Simulation summary

- Cd5S3Te2 in I-4m2: M11-L (remark: doubtful) directionally averaged hole effective mass (harmonic mean) 0.426 m_e
- Cs2KAlH6 in Fm-3m, cubic: TASK (remark: doubtful) directionally averaged hole effective mass (harmonic mean) 7.603 m_e
- SrGe2Br5Cl in Cm, monoclinic: DFT-LDA directionally averaged hole effective mass (harmonic mean) 1.485 m_e
- LiBa2AgAs2 in P-6m2, hexagonal: OFR2 directionally averaged hole effective mass (harmonic mean) 0.129 m_e
- Sr2AuP in Fm-3m, cubic: BLYP directionally averaged hole effective mass (harmonic mean) 0.217 m_e, modulus of rigidity (Hill average) 27.48 GPa, Hill-averaged Young's modulus 69.18 GPa, elastic stiffness c11 109.9 GPa, elastic stiffness c12 16.79 GPa
- Na3Br2Cl in Cmcm, orthorhombic: TASK directionally averaged hole effective mass (harmonic mean) 1.681 m_e
- LaMgAsO in P4/nmm, tetragonal: rMGGAC (remark: doubtful) directionally averaged hole effective mass (harmonic mean) 0.552 m_e
- Al3P2As in P3m1: MS2 directionally averaged hole effective mass (harmonic mean) 0.355 m_e
- BSiPN4 in R3: r2SCAN+D4 directionally averaged hole effective mass (harmonic mean) 1.156 m_e
- CdHg3TeSe3 in Cm, monoclinic: HISS directionally averaged hole effective mass (harmonic mean) 0.112 m_e, CdHg3Se4–CdHg3Te4 mixing energy (I-42m endmembers as reference) 7.910 meV per atom
- La2ZnPdO6 in R-3: DFT (PBEsol) directionally averaged hole effective mass (harmonic mean) 2.252 m_e, modulus of rigidity (Hill average) 50.51 GPa, Hill-averaged Young's modulus 137.6 GPa, elastic stiffness c11 252.9 GPa, elastic stiffness c12 144.3 GPa
- GaAl2N2P in P21, monoclinic: DFT (PBEsol) (remark: doubtful) directionally averaged hole effective mass (harmonic mean) 0.506 m_e
- Cd2MgZn3S6 in P1, triclinic: r2SCAN meta-GGA directionally averaged hole effective mass (harmonic mean) 0.440 m_e, largest normal-mode wavenumber at the simulation cell's Brillouin-zone center 366.0 cm^-1, CdZn2S3–CdMg2S3 mixing energy (Cc endmembers as reference) 4.695 meV per atom
- FrPdH in Cmcm: BEEF-vdW (remark: doubtful) directionally averaged hole effective mass (harmonic mean) 1.833 m_e
- LiYSSe in R3m, rhombohedral: DFT-LDA directionally averaged hole effective mass (harmonic mean) 0.743 m_e
- Sn2Ge2STe3 in R3m: DFT (PBEsol) (remark: doubtful: the gap is so narrow that the bands may be inverted) directionally averaged hole effective mass (harmonic mean) 0.125 m_e